Calculated properties

Formula	Symmetry	Method	Remark	Result	measured
β′-MoO3	P21/c	r²SCAN	-	highest phonon frequency 1029 cm-1; mean phonon frequency 406 cm-1; Debye temperature of the mean phonon frequency 780 K; widest phonon gap 21 cm-1; zero point energy 75.6 meV/atom; isochoric specific heat at 298 K 0.502 J/(g K)	MoO3 (Pnma): Debye temperature = 340 K (calorimetric, specific heat)
trigonal KLiO₄S	-	r²SCAN	-	highest phonon frequency 1202 cm-1; highest longitudinal phonon frequency at gamma 1202 cm-1; mean phonon frequency 457 cm-1; Debye temperature of the mean phonon frequency 876 K; widest phonon gap 359 cm-1; zero point energy 84.9 meV/atom	-
CrCu₂GaO₄	P3̄m1	r2SCAN+U	-	highest phonon frequency 762 cm-1; mean phonon frequency 364 cm-1; Debye temperature of the mean phonon frequency 698 K; widest phonon gap 17 cm-1; zero point energy 67.7 meV/atom; isochoric specific heat at 298 K 0.481 J/(g K)	-
Ca₃O₁₂Si₃Y₂	Ia3̄d	r²SCAN	-	highest phonon frequency 978 cm-1; mean phonon frequency 420 cm-1; Debye temperature of the mean phonon frequency 807 K; widest phonon gap 203 cm-1; zero point energy 78.2 meV/atom; isochoric specific heat at 298 K 0.616 J/(g K)	-
ClCuO₂Sr₂	R3̄m	r²SCAN	-	highest phonon frequency 694 cm-1; highest longitudinal phonon frequency at gamma 694 cm-1; mean phonon frequency 229 cm-1; Debye temperature of the mean phonon frequency 440 K; widest phonon gap 158 cm-1; zero point energy 42.7 meV/atom	-
Cd₂MgO₃	P3̄m1	r²SCAN	-	highest phonon frequency 575 cm-1; highest longitudinal phonon frequency at gamma 573 cm-1; mean phonon frequency 273 cm-1; Debye temperature of the mean phonon frequency 524 K; widest phonon gap 0 cm-1; zero point energy 50.8 meV/atom	-
Cl₂SiY₂	P3̄m1	r2SCAN+rVV10	may be too low, without LO-TO splitting	highest phonon frequency 363 cm-1	-
LuO₁₉Ta₇	P6̄c2	r²SCAN	-	highest phonon frequency 991 cm-1; mean phonon frequency 376 cm-1; Debye temperature of the mean phonon frequency 721 K; widest phonon gap 25 cm-1; zero point energy 69.9 meV/atom; isochoric specific heat at 298 K 0.288 J/(g K)	-
F₆K₂Ti	P3̄m1	r²SCAN	-	highest phonon frequency 678 cm-1; highest longitudinal phonon frequency at gamma 678 cm-1; mean phonon frequency 252 cm-1; Debye temperature of the mean phonon frequency 483 K; widest phonon gap 145 cm-1; zero point energy 46.8 meV/atom	-
HgKSnTe₄Tl	I222	r2SCAN+rVV10	-	highest phonon frequency 193 cm-1; highest longitudinal phonon frequency at gamma 193 cm-1; mean phonon frequency 86 cm-1; Debye temperature of the mean phonon frequency 165 K; widest phonon gap 39 cm-1; zero point energy 16.0 meV/atom	-
BCa₃N₃	P6₃/m	r²SCAN	-	highest phonon frequency 948 cm-1; highest longitudinal phonon frequency at gamma 948 cm-1; mean phonon frequency 406 cm-1; Debye temperature of the mean phonon frequency 778 K; widest phonon gap 122 cm-1; zero point energy 75.4 meV/atom	-
Ba₂InLaS₅	Cmc2₁	r2SCAN+rVV10	-	highest phonon frequency 351 cm-1; highest longitudinal phonon frequency at gamma 351 cm-1; mean phonon frequency 162 cm-1; Debye temperature of the mean phonon frequency 310 K; widest phonon gap 15 cm-1; zero point energy 30.1 meV/atom	-
BeKO₉P₃	P2₁2₁2₁	r²SCAN	-	highest phonon frequency 1381 cm-1; highest longitudinal phonon frequency at gamma 1381 cm-1; mean phonon frequency 540 cm-1; Debye temperature of the mean phonon frequency 1036 K; widest phonon gap 82 cm-1; zero point energy 100.5 meV/atom	-
TiPtGa	P63/mmc	r²SCAN	-	highest phonon frequency 271 cm-1; mean phonon frequency 158 cm-1; Debye temperature of the mean phonon frequency 303 K; widest phonon gap 0 cm-1; zero point energy 29.4 meV/atom; isochoric specific heat at 298 K 0.226 J/(g K)	-
CaSr₂Te₃	P3̄m1	r2SCAN+rVV10	-	highest phonon frequency 213 cm-1; highest longitudinal phonon frequency at gamma 213 cm-1; mean phonon frequency 107 cm-1; Debye temperature of the mean phonon frequency 206 K; widest phonon gap 0 cm-1; zero point energy 20.0 meV/atom	-
Ba2Sr(BO3)2	R-3m	r²SCAN	-	highest phonon frequency 1327 cm-1; highest longitudinal phonon frequency at gamma 1327 cm-1; mean phonon frequency 429 cm-1; Debye temperature of the mean phonon frequency 823 K; widest phonon gap 278 cm-1; zero point energy 79.8 meV/atom	-